m-zirconia, (Ga_Zr + Nb_Zr) complex, charge 0, atom: Nb with 7 O at 1.93 to 2.33 Å, part of the defect | PBEsol ΔSCF on r2SCAN geometries (remark: such values missed their lab check, which had only other elements) | Nb 3d core-level shift with respect to Nb_Zr in the +1 charge state -0.37 eV